DFT results

* disordered RuO2 layer on Ru(0001), with 3.8 OH per nm² (a model of ruthenium's native oxide) versus amorphous SiO2 with 4.1 OH per nm², initial uptake of HfCl4 after the inhibitor aniline (100 Pa; a layer with a one-molecule gap in each cell wherever it stays), precursor gas at 10 Pa: transition-state theory on r2SCAN+rVV10 (no better than guessing on published processes) (remark: this method missed its lab check on sticking probabilities; first steps on ideal surfaces, not a film's selectivity; one patch of a glass that a learned potential made; the slab has a lower form; this approach missed its lab check on selectivity; uptake on oxidised Ru may be too high) base-10 logarithm of the oxidized-Ru-to-SiO2 uptake rate ratio at 250 °C 0.0, base-10 logarithm of the oxidized-Ru-to-SiO2 uptake rate ratio at 350 °C 0.0
* a-Si3N4 slab terminated by NH2 (4.3 nm⁻²) and NH (4.3 nm⁻²), Mo(CO)6 adsorbed on a full inhibitor layer of butanoic acid (bound by nPrCOOH + NH2* → C4H7O2* + NH3; 4.3 per nm²), surface cell area 1.16 nm²: transition-state theory on ωB97M-V//r2SCAN+rVV10 (remark: not checked against measurements; one patch of a glass that a learned potential made; the slab has a lower form; with estimated vibrations) kB T² d ln k_des/dT for molecular desorption at 250 °C 0.47 eV, base-10 logarithm of the rate constant for desorption of the intact molecule in s⁻¹ at 150 °C 10.8, base-10 logarithm of the rate constant for desorption of the intact molecule in s⁻¹ at 250 °C 11.9, base-10 logarithm of the rate constant for desorption of the intact molecule in s⁻¹ at 350 °C 12.6